Calculated properties

Within r2SCAN+U, Li4Ca2FeSiO8 (P-42m) is found to have an energy of formation of -2.55 eV/atom.

In4Al4SbAs7 (P1) was studied in r2SCAN+rVV10, where its energy of formation equals -0.44 eV/atom.

RuSiAsP (Pmc21) was studied in r²SCAN, where its energy of formation equals -0.34 eV/atom.

GaC2H6TeBr (P1) was studied in r2SCAN+rVV10, where its energy of formation equals -0.33 eV/atom.

scandium gallium nitride (ScGa4N5) (Cmc21) was studied in r²SCAN, where its energy of formation equals -0.86 eV/atom.

Within r2SCAN+rVV10, barium strontium indium selenide (Ba2SrIn2Se6) (C2/m) is found to have an energy of formation of -1.58 eV/atom.

Hf6Al3Ge7Te2 (I-4m2) was studied in r2SCAN+rVV10, where its energy of formation equals -0.60 eV/atom.

palladium germanide (PdGe2) (Pa-3) was studied in r2SCAN+rVV10, where its energy of formation equals -0.04 eV/atom.